Calculated properties

Co at the symmetric [1-100] tilt grain boundary with (11-21) boundary plane in hcp Ru, solute concentration at the boundary of 1 atom/0.84 nm² by DFT-r2SCAN (remark: this method missed its lab check) → impurity segregation energy from substitutional solution in bulk ruthenium, energetically most favourable site (negative if bound) -0.39 eV